With LAK, we obtain for TiWPd2Si2 [P21/m] (fixed TiWNi2Si2 cell) a DOS near EF (about ±0.4 eV) of 0.487 states/eV per atom.